First-principles data

With r²SCAN, we obtain for PbCu2GeS4 (space group I-42m) an energy above hull of 66 meV/atom, a cohesive energy of 3.71 eV/atom, a density of 5.30 g/cm³ and a formation energy with spin-orbit coupling of -0.387 eV/atom.

With r²SCAN, we obtain for RbNaPtS2 (space group Cmc21) a nearest neighbours (Pt–S) of 2.37 Å, a nearest neighbours (Na–S) of 2.86 Å and a nearest neighbours (Rb–S) of 3.20 Å.

Calculations on Pd2PtCu5 (space group I4/mmm) with r²SCAN yield a nearest neighbours (Cu–Cu) of 2.56 Å, a nearest neighbours (Pd–Cu) of 2.56 Å and a nearest neighbours (Pt–Cu) of 2.56 Å.

With r²SCAN, we obtain for VMo11 (space group Immm) a shear modulus of 123 GPa, a Young's modulus of 321 GPa, a Poisson ratio of 0.30, a density of 9.92 g/cm³, a hydrostatic bulk modulus of 267 GPa and a universal anisotropy index of 0.29.

With r²SCAN+U, we obtain for WO(PO4) (space group P212121) a log moment slope with log volume of 0.10 and a hydrostatic bulk modulus of 64.0 GPa.

Calculations on Ba8Ag2Ge (space group Cm) with r²SCAN yield a states at the Fermi level per eV per atom of its element (Ba 5d) of 0.73, a states at the Fermi level per eV per atom of its element (Ag 4d) of 0.017, a states at the Fermi level per eV per atom of its element (Ge 4s) of 0.014 and a states at the Fermi level per eV per atom of its element (Ge 4p) of 0.35.

Calculations on Sc2TaRh5B2 (space group P4/mbm) with r²SCAN yield a nearest neighbours (Rh–B) of 2.24 Å, a nearest neighbours (Ta–Rh) of 2.66 Å and a nearest neighbours (Sc–B) of 2.69 Å.

Calculations on CrV(P2O7)2 (space group P1) with r²SCAN+U yield an other spins edge below the valence band top of 0.97 eV and an other spins edge above the conduction band bottom of 0.11 eV.

Calculations on C15H9ClO (space group P21) with r²SCAN+rVV10 yield a bulk modulus of 13 GPa.

Calculations on La2Ti3O9 (space group P-1) with r²SCAN yield an electrons per atom (filled shells, O 2p) of 4.8 and a band centre from the valence band top (filled shells, O 2p) of -1.89 eV.

Calculations on K2PbS2 (space group P21/c) with r²SCAN+rVV10 shifted to the HSE06 gap yield a refractive index at long wavelengths of 2.21, an electronic permittivity of 4.90, a refractive index at 589 nm of 2.43, a birefringence at long wavelengths of 0.113, a birefringence at 589 nm of 0.132 and an onset of direct absorption at 1 per μm of 2.54 eV.

With r²SCAN, we obtain for Sc7Al (space group Fm-3m) a volume of 23.5 Å³ per atom.

Calculations on CsYPuI6 (space group P312) with HSE yield a theoretical band gap of 1.47 eV.

With r²SCAN, we obtain for K5CdF8 (space group I-4) a states at the Fermi level of 0.77 per eV per atom.

With HSE, we obtain for Ca2YbSb2 (space group P-3m1) a theoretical least direct gap of 1.69 eV, a theoretical band gap with spin-orbit coupling of 0.93 eV and a theoretical least direct gap with spin-orbit coupling of 1.36 eV.

With r²SCAN, we obtain for Sr2Ir2Ga3 (space group C2/m) a field gradient Vzz (Sr) of -9.53 ×10²¹ V/m², a field gradient's asymmetry (Sr) of 0.41, a quadrupole coupling size (Sr) of 70.3 MHz and a highest NQR line (Sr) of 11.5 MHz.